Calculated properties

r2SCAN+rVV10 with HSE06 band edges run on Fm-3m MgO(100) on P-43n Ag3PO4(100) finished: valence band offset (MgO relative to Ag3PO4) = 0.11 eV, conduction band offset (MgO relative to Ag3PO4) = 5.03 eV
r2SCAN+rVV10 with HSE06 band edges run on Si3Ge(112) [diamond structure (110)] deposited on CdZnTe2(100) [zincblende (110)] finished: valence band offset (Si3Ge relative to CdZnTe2) = 0.73 eV, conduction band offset (Si3Ge relative to CdZnTe2) = 0.02 eV
r2SCAN+rVV10 with HSE06 band edges run on NiPS3(001) deposited on WSe2(0001) finished: valence band offset (NiPS3 relative to WSe2) = -1.71 eV, conduction band offset (NiPS3 relative to WSe2) = -0.13 eV
r2SCAN+rVV10 with HSE06 band edges run on BaCO3(101) deposited on Ba2HfS4(001) finished: valence band offset (BaCO3 relative to Ba2HfS4) = -2.13 eV, conduction band offset (BaCO3 relative to Ba2HfS4) = 2.51 eV
r2SCAN+rVV10 run on P-4m2 AlInAs2(100) [zincblende (110)] on P-4m2 InGaAs2(100) [zincblende (110)] (remark: not checked against measurements) finished: valence band offset (AlInAs2 relative to InGaAs2) = -0.25 eV, conduction band offset (AlInAs2 relative to InGaAs2) = 0.65 eV
r2SCAN+rVV10 with HSE06 band edges run on RuAl2(001) deposited on SiC2N4(111) finished: valence band offset (RuAl2 relative to SiC2N4) = 3.14 eV, conduction band offset (RuAl2 relative to SiC2N4) = -1.82 eV
r2SCAN+rVV10 with HSE06 band edges run on K2SO4(001) deposited on Zr3GeO8(101) finished: valence band offset (K2SO4 relative to Zr3GeO8) = -0.90 eV, conduction band offset (K2SO4 relative to Zr3GeO8) = 0.97 eV
r2SCAN+rVV10 with HSE06 band edges run on Ge2ON2(010) deposited on rhombohedral InSe(0001) finished: valence band offset (Ge2ON2 relative to InSe) = -1.60 eV, conduction band offset (Ge2ON2 relative to InSe) = 1.73 eV
r2SCAN+rVV10 with dielectric-dependent hybrid r2SCAN band edges run on cubic CdS(100) deposited on InAs(100), fit 4 finished: valence band offset (CdS relative to InAs) = -1.27 eV
HSE06 run on cubic ZnS(100) deposited on GaP(100), fit 2 finished: valence band offset (ZnS relative to GaP) = -0.68 eV [observed: the interface of ZnS with GaP: valence band offset = 0.83 eV (GaP's edge is the higher)]
r2SCAN+rVV10 with HSE06 band edges run on BaMgF4(010) deposited on AlInP2(100) [zincblende (110)] finished: valence band offset (BaMgF4 relative to AlInP2) = -6.13 eV, conduction band offset (BaMgF4 relative to AlInP2) = 1.15 eV
r2SCAN+rVV10 run on hexagonal GaN(10-10) deposited on SiC(111)B (F-43m) (remark: this method missed its lab check) finished: valence band offset (GaN relative to SiC) = -0.73 eV, conduction band offset (GaN relative to SiC) = -0.09 eV [observed: the interface of SiC with GaN: valence band offset = 1.02 eV (in size, on 6H-SiC, type-II), conduction band offset = 0.62 eV (in size, on 6H-SiC, type-II)]
HSE06 run on I-42d ZnSnAs2(110) on F-43m GaSb(110) (remark: not checked against measurements) finished: valence band offset (ZnSnAs2 relative to GaSb) = -0.53 eV, conduction band offset (ZnSnAs2 relative to GaSb) = -0.51 eV
r2SCAN+rVV10 with HSE06 band edges run on ScAlO3(100) deposited on RuSi(100) finished: valence band offset (ScAlO3 relative to RuSi) = -3.63 eV, conduction band offset (ScAlO3 relative to RuSi) = 2.21 eV
r2SCAN+rVV10 with HSE06 band edges run on CaMg2As2(10-11) deposited on Bi2O2Te(103) finished: valence band offset (CaMg2As2 relative to Bi2O2Te) = 0.17 eV
r2SCAN+rVV10 with HSE06 band edges run on BeS(110) deposited on trigonal SiO2(01-11) finished: valence band offset (BeS relative to SiO2) = 1.67 eV, conduction band offset (BeS relative to SiO2) = -2.12 eV
r2SCAN+rVV10 with HSE06 band edges run on Al2Ge2O7(11-1) deposited on AlP(110) finished: valence band offset (Al2Ge2O7 relative to AlP) = -3.00 eV, conduction band offset (Al2Ge2O7 relative to AlP) = 0.40 eV
r2SCAN+rVV10 with HSE06 band edges run on Pm-3m PbTiO3(100) on P63mc BeO(10-10) finished: valence band offset (PbTiO3 relative to BeO) = 1.10 eV, conduction band offset (PbTiO3 relative to BeO) = -5.79 eV
r2SCAN+rVV10 with HSE06 band edges run on BaCu4S3(011) deposited on tetragonal BaTiO3(210) finished: valence band offset (BaCu4S3 relative to BaTiO3) = 2.63 eV, conduction band offset (BaCu4S3 relative to BaTiO3) = 0.21 eV
r2SCAN+rVV10 with HSE06 band edges run on t-ZrO2(101) deposited on CaZn2As2(0001) finished: valence band offset (ZrO2 relative to CaZn2As2) = -4.24 eV, conduction band offset (ZrO2 relative to CaZn2As2) = 0.24 eV
r2SCAN+rVV10 with HSE06 band edges run on In2Se3(10-10) deposited on MgTi2O5(001) finished: valence band offset (In2Se3 relative to MgTi2O5) = 1.71 eV, conduction band offset (In2Se3 relative to MgTi2O5) = -0.87 eV
r2SCAN+rVV10 with HSE06 band edges run on Bi2Se3O10(110) deposited on CaAl4O7(11-1) finished: valence band offset (Bi2Se3O10 relative to CaAl4O7) = -0.94 eV
r2SCAN+rVV10 with HSE06 band edges run on cubic GaN(110) deposited on RbSmSe2(10-14) (remark: 4f levels left out) finished: valence band offset (GaN relative to RbSmSe2) = -0.21 eV, conduction band offset (GaN relative to RbSmSe2) = 0.28 eV
r2SCAN+rVV10 with HSE06 band edges run on Ga2AsP(100) [zincblende (110)] deposited on cubic La2O3(110) finished: valence band offset (Ga2AsP relative to La2O3) = 2.66 eV, conduction band offset (Ga2AsP relative to La2O3) = -0.49 eV
r2SCAN+rVV10 with HSE06 band edges run on InGaAs2(001) [zincblende (100)] deposited on BiS2(10-1) finished: valence band offset (InGaAs2 relative to BiS2) = 0.79 eV
r2SCAN+rVV10 with HSE06 band edges run on F-43m SiGe(110) on Cm ScAl3N4(010) [wurtzite (11-20)] finished: valence band offset (SiGe relative to ScAl3N4) = 2.78 eV, conduction band offset (SiGe relative to ScAl3N4) = -1.25 eV
r2SCAN+rVV10 with HSE06 band edges run on Cs2PtCl6(110) deposited on tetragonal BaTiO3(110) finished: valence band offset (Cs2PtCl6 relative to BaTiO3) = -1.11 eV, conduction band offset (Cs2PtCl6 relative to BaTiO3) = -1.24 eV
r2SCAN+rVV10 run on CuAlSe2(110) deposited on AlInP2(112) [zincblende (110)], fit 2 (remark: not checked against measurements) finished: valence band offset (CuAlSe2 relative to AlInP2) = 0.39 eV, conduction band offset (CuAlSe2 relative to AlInP2) = 0.11 eV
r2SCAN+rVV10 with HSE06 band edges run on PtS2(0001) deposited on InF3(0001) finished: valence band offset (PtS2 relative to InF3) = 5.08 eV, conduction band offset (PtS2 relative to InF3) = -0.16 eV
r2SCAN+rVV10 with HSE06 band edges run on Rb2S(110) deposited on Te3SeO8(001) finished: valence band offset (Rb2S relative to Te3SeO8) = 1.46 eV, conduction band offset (Rb2S relative to Te3SeO8) = 0.50 eV
r2SCAN+rVV10 with HSE06 band edges run on CaSc2O4(001) deposited on YOF(0001) finished: valence band offset (CaSc2O4 relative to YOF) = 1.02 eV, conduction band offset (CaSc2O4 relative to YOF) = -0.45 eV
r2SCAN+rVV10 with HSE06 band edges run on rhombohedral GeTe(11-20) deposited on LiTa3O8(110) finished: valence band offset (GeTe relative to LiTa3O8) = 4.73 eV, conduction band offset (GeTe relative to LiTa3O8) = 0.53 eV